First-principles data

Al-doped Rh Σ5 (310)[001] symmetric tilt grain boundary (fcc), A = 0.91 nm² per solute; RPBE (remark: the same calculation in r2SCAN missed its lab check); segregation energy at the most stable site, relative to a substitutional site in bulk Rh (negative = favorable segregation) -0.16 eV